First-principles data

Formula & Symmetry & Theory & Result \\
\hline
Ag2Cl6MgMn & R3, #146 & r2SCAN+U & net magnetic moment μ 0.00 Bohr magnetons per atom \\
FeTe2Zr & Pmna, #53 & r2SCAN+rVV10 & Te 5p orbital occupancy per atom 4.4; centroid of the occupied Te 5p PDOS (EF = 0) -3.55 eV \\
Na5Nd4Si4O16F & I-4 & r2SCAN meta-GGA & nearest-neighbour Si–O distance 1.62 angstrom; nearest-neighbour Nd–O distance 2.35 angstrom; nearest-neighbour Na–O distance 2.45 angstrom; nearest-neighbour Nd–F distance 2.60 angstrom \\
SrLaCuTe2Se & Cmcm & HSE06 hybrid DFT & calculated VBM–CBM gap 1.36 eV \\